## Cu3O4 (C2/m)
r2SCAN+U+rVV10 results
remark: the magnetic order is undecided
maximum local magnetic moment: 0.38 Bohr magnetons
saturation magnetisation μ_0M_s: 0.16 T
magnitude of the spin polarisation P at the Fermi energy: 100 %
lowest energy among non-FM spin configurations, referenced to FM: 0.0 meV per magnetic atom